{"compound": "Hf2V3Si", "space_group": "P63/mmc", "method": "r²SCAN", "average volume per atom [Å3/atom]": 16}
{"compound": "Ti2AuN", "space_group": "Cmcm", "method": "revTPSS", "theoretical bandgap energy [eV]": 0.0}
{"compound": "Co2Ge3 (01-11) surface", "space_group": "P-3m1", "method": "r²SCAN", "surface formation energy [J/m^2]": 0.8}
{"compound": "NaCaPd8Al2", "space_group": "P4/nmm", "method": "r²SCAN", "modulus of elasticity in shear [GPa]": 47, "modulus of elasticity [GPa]": 123}
{"compound": "KBeN", "space_group": "Cmce", "method": "r²SCAN", "modulus of elasticity in shear [GPa]": 49, "modulus of elasticity [GPa]": 115}
{"compound": "Zn2Al2Se5", "space_group": "P21", "system": "arsenic substituting for selenium (As_{Se})", "method": "r2SCAN, against HSE06's band edges", "donor ionisation energy (EC − ED) [eV]": 2.62, "acceptor transition level relative to the valence band maximum [eV]": 0.64, "energy separation between the deepest defect level and the nearest band edge [eV]": 0.64, "photon energy at the acceptor emission maximum [eV]": 1.99, "classical energy barrier to non-radiative capture at the defect [eV]": 2.20}
{"compound": "RbNaTa2O6", "space_group": "P4/mmm", "method": "r²SCAN", "heat of formation [eV per atom]": -2.9}
{"compound": "Y3HfSn8", "space_group": "P-1", "method": "r²SCAN", "modulus of elasticity in shear [GPa]": 45, "modulus of elasticity [GPa]": 110}